First-principles data

formula, functional, effective mass of electrons [m_0]
trigonal rubidium hexafluorogermanate, DFT-PBE, 0.65